* In-Ga-O in the amorphous phase (In:Ga at. ratio 1:1), O atom (neighbours Ga at 1.92 Å (which has 4 O), Ga at 1.97 Å (4 O), In at 2.26 Å (4 O); 2.54 Å from the defect) at an O vacancy (charge +1; the missing O was bonded to 3 In and 1 Ga; nearest metals In at 1.9 Å, In at 2.1 Å, Ga at 2.4 Å, In at 2.6 Å and In at 3.8 Å): LAK on r²SCAN geometries (remark: a learned potential made the glass; this form is never the stable one in HSE06) l = 0 component of the spin population in the atom's PAW augmentation sphere 0.006 electrons, p-projected spin density integrated over the atomic PAW sphere 0.055 electrons